DFT results

compound, symmetry, method, electron band mass [mₑ]
Cs3Sr2PbBr9, P-3m1, r2SCAN+rVV10, 0.68